Simulation summary

| compound | symmetry | system | method | remark | result |
|---|---|---|---|---|---|
| BaMg₂AgIn | I4mm | - | sX-LDA | - | density of states within about 0.4 eV of the Fermi level 0.643 states/eV per atom |
| L11 AuCu | - | - | DFT (PBEsol) | - | density of states within about 0.4 eV of the Fermi level 0.311 states/eV per atom |
| BaRhPdBi2 | P-1 | Si substituting for Bi (5-fold site), 1 in 12 | WC | - | density of states within about 0.4 eV of the Fermi level 0.604 states/eV per atom |
| BaMgGa₃ | I4̄m2 | Bᵢ× center, 25-atom host supercell | DFT (PBEsol) | - | density of states within about 0.4 eV of the Fermi level 0.374 states/eV per atom |
| PuZn₂ | Fd3̄m | - | r2SCAN+SOC | - | density of states within about 0.4 eV of the Fermi level 1.198 states/eV per atom; largest spin moment on one atom 5.118 μB; largest orbital moment on one atom, in size 1.552 μB |
| K₂CuPbN₆O₁₂ | Fmmm | - | r2SCAN meta-GGA | doubtful: this method may have relaxed the cell to another structure than the given one | density of states within about 0.4 eV of the Fermi level 0.057 states/eV per atom; spin polarisation near the Fermi level -73.70 %; largest spin moment on one atom 0.542 μB |
| Ca₅Ga₂Al | Fmmm | V_Ca× center (8-fold site), 32-atom host supercell | r2SCAN-L | - | density of states within about 0.4 eV of the Fermi level 0.831 states/eV per atom |
| Ba₂Pt₃ZnSi₄ | C222 | Sr_Ba center, on 1 of 6 sublattice sites | r2SCAN+SOC | - | density of states within about 0.4 eV of the Fermi level 0.436 states/eV per atom |
| B2 CoAl | Pm-3m | Rh substituting for Co, 1 in 16 | DFT-LDA | - | density of states within about 0.4 eV of the Fermi level 0.474 states/eV per atom |
| AlB₂ | P6/mmm | Co_Al center, on 1 of 18 sublattice sites | DFT (PBEsol) | doubtful | density of states within about 0.4 eV of the Fermi level 0.139 states/eV per atom; net spin moment of the cell 1.831 μB |
| Sn₅BiSe₆ | C2/m | Al_Sn center (site 3 of 3), on 1 of 20 sublattice sites | r2SCAN meta-GGA | doubtful: the cells may differ in a second way, such as a distortion that only some of them made, so their differences needn't come from the stated change | density of states within about 0.4 eV of the Fermi level 0.224 states/eV per atom |
| Sn₅Se₅S | C2/m | - | DFT (PBEsol) | - | density of states within about 0.4 eV of the Fermi level 0.409 states/eV per atom; shear modulus (Hill average) 20.92 GPa; Young's modulus (Hill average) 54.88 GPa; Poisson's ratio (Hill average) 0.311; longitudinal speed of sound in a polycrystal 3.603 km/s; transverse speed of sound in a polycrystal 1.885 km/s |
| PtPd₂Cu₉ | P4/mmm | V_Cu× center (site 3 of 4), 48-atom host supercell | r2SCAN meta-GGA | - | density of states within about 0.4 eV of the Fermi level 0.392 states/eV per atom |
| Ti4Cu5Ag | Cmmm | - | r2SCAN+D3(BJ)-ATM | - | density of states within about 0.4 eV of the Fermi level 0.634 states/eV per atom; spin polarisation near the Fermi level 1.76 %; largest spin moment on one atom 0.567 μB |
| Sn₄PbSe₅S | C2/m | - | r2SCAN meta-GGA | - | density of states within about 0.4 eV of the Fermi level 0.376 states/eV per atom; energy of mixing from Sn5Se5S and Pb5Se5S in the C2/m structure -15.32 meV/atom |
| ScHf₃Zn₈ | P3m1 | V_Zn× center (site 2 of 4), 36-atom host supercell | HSE06 hybrid DFT | - | density of states within about 0.4 eV of the Fermi level 0.651 states/eV per atom |
| Ta₃WCu₄Al₄ | Cm | V_Ta× center (next to 7 Al, 5 Cu and 4 Ta), 36-atom host supercell | HSE06 hybrid DFT | - | density of states within about 0.4 eV of the Fermi level 0.324 states/eV per atom |
| PtAgF6 | R-3 | O substituting for F, 1 in 24 | MVS | - | density of states within about 0.4 eV of the Fermi level 0.642 states/eV per atom |
| Ti2MnPt2PdAl2 | P-4m2 | - | r2SCAN meta-GGA | - | density of states within about 0.4 eV of the Fermi level 0.484 states/eV per atom |
| NbMoIr₄Al₂ | P4/mmm | - | r2SCAN meta-GGA | - | density of states within about 0.4 eV of the Fermi level 0.391 states/eV per atom |
| Nb₂VWC₃ | R3m | - | r2SCAN meta-GGA | - | density of states within about 0.4 eV of the Fermi level 0.388 states/eV per atom |
| VPt₃ | Pm3̄m | As_V center, 25% As-doped | MS0 | - | density of states within about 0.4 eV of the Fermi level 0.931 states/eV per atom; spin polarisation near the Fermi level 41.62 %; net spin moment of the cell 4.593 μB; largest spin moment on one atom 1.490 μB |
| Y2Ag | P-62m | - | WC | - | density of states within about 0.4 eV of the Fermi level 0.982 states/eV per atom |
| Pd₃Au₇ | C2/m | Pt_Au center (site 3 of 4), 2.86% Pt-doped | DFT (PBEsol) | - | density of states within about 0.4 eV of the Fermi level 0.461 states/eV per atom |
| TaNbAs₂Se₂ | C2/c | - | DFT-LDA | - | density of states within about 0.4 eV of the Fermi level 0.601 states/eV per atom |
| HfNb3WC5 | R3m | Ti substituting for W, 1 in 4 | DFT (PBEsol) | - | density of states within about 0.4 eV of the Fermi level 0.315 states/eV per atom |
| InAu7Ge2 | I4/mmm | Ni substituting for Au (4-fold site), 14.3% Ni | BLYP | - | density of states within about 0.4 eV of the Fermi level 0.465 states/eV per atom |
| RhSn₂ | I4/mcm | Cd_Sn center, on 1 of 16 sublattice sites | DFT-LDA | - | density of states within about 0.4 eV of the Fermi level 0.432 states/eV per atom |
| InGa2Sb3 | C2 | Mg substituting for In, 1 in 6 | r2SCAN meta-GGA | - | density of states within about 0.4 eV of the Fermi level 0.348 states/eV per atom |
| Mn₃NiP₄ | Pm | - | DFT (PBEsol) | - | density of states within about 0.4 eV of the Fermi level 0.533 states/eV per atom |
| MnIr₅Sn₆ | P321 | distant pair | MS2 | - | density of states within about 0.4 eV of the Fermi level 0.509 states/eV per atom; spin polarisation near the Fermi level -14.73 %; net spin moment of the cell 7.261 μB; largest spin moment on one atom 3.602 μB |
| YPdAl₅ | P4/mmm | Pd_Al× center (12-fold site), 28-atom host supercell | HSE06 hybrid DFT | - | density of states within about 0.4 eV of the Fermi level 0.227 states/eV per atom |